Formula; Case; Functional; Remark; Result
tetragonal ZrO2 (P42/nmc); clamped to the polar phase's (011) plane at +3% biaxial strain, in its own lowest orientation; r²SCAN+rVV10; "this method missed its lab check; the tetragonal cell is distorted, and is tetragonal only on average"; energy relative to the polar o-phase (Pca2_1) film 30.3 meV per formula unit
a-In–Ga–Zn–O with cation ratio In:Ga:Zn = 1:2:1; "O atom (bonded to 1 Ga and 3 Zn; 3.23 Å from the defect) at interstitial H (charge +1; as a hydroxyl; nearest metals Zn at 2.2 Å, Zn at 2.6 Å, Ga at 2.7 Å, Ga at 2.8 Å and In at 2.9 Å)"; r²SCAN; "not checked against measurements; a learned potential made the glass; without the cell's charged background, about 0.2 eV higher per unit of positive charge; with the core hole its sign may differ"; "initial-state O 1s core-level binding energy shift relative to the O average in the defect-free film 0.54 eV; initial-state ΔBE(O 1s) vs. the same atom without the defect 0.15 eV"
Au_1 on Os(0001); -; RPBE; the same calculation in r2SCAN+rVV10 missed its lab check on barriers; ΔE_hop, easy direction 0.104 eV
H-WTe2 monolayer on a polar monolayer of CuInP2S6; √3×√3 on 1×1 cells, rotated by 30°, the polar layer strained to fit, the polar layer's dipole towards H-WTe2, which lies on its side with the Cu; rev-vdW-DF2 with spin-orbit coupling; not checked against measurements; "valence band maximum relative to the vacuum above, at Γ in the supercell's folded zone -4.647 eV; share of the VBM partial charge density in layer 1 from the bottom 1 %; share of the VBM partial charge density in layer 2 from the bottom 99 %; energy of the conduction band bottom at the supercell zone center relative to the top-side vacuum -4.135 eV; contribution of layer 1 from the bottom to the conduction band minimum 90 %; contribution of layer 2 from the bottom to the conduction band minimum 10 %"